[HSE03] CaO2SeTi (space group Pmm2, No. 25): theoretical band gap = 2.36 eV
[AM05] S2Zr (space group Fm-3m, No. 225): theoretical band gap = 0.00 eV [experiment: S2Zr (phase not stated): band gap 1.68 eV (indirect)]
[vdW-DF-cx] PPbTeY (space group P4/mmm, No. 123): theoretical band gap = 0.00 eV
[HSE06@PBE] defect chalcopyrite CdGa2Se4 (space group I-4), -1.5% biaxial strain in the (001) plane: theoretical band gap = 2.10 eV [experiment: unstrained CdGa2Se4 (I-4): band gap 2.43 eV (single crystal, photoelectric measurements)]